First-principles data

CaCu5-type YFe<sub>5</sub>(10-11) surface (#191), outermost layer Fe, subsurface Fe and Fe; DFT (r2SCAN); work function 3.71 eV
LaCF(010) surface (#12), outermost layer LaCF, subsurface LaCF; DFT (r2SCAN); work function 1.89 eV